Computed values

formula  symmetry  method  electronic DOS in a window of about ±0.2 eV centered on the Fermi energy [states/eV per atom]  spin polarization P close to the Fermi level [%]  largest atomic spin magnetic moment [μB]
cubic Ru7Fe  Fm-3m, No. 225  SOGGA  1.088  -13.05  1.548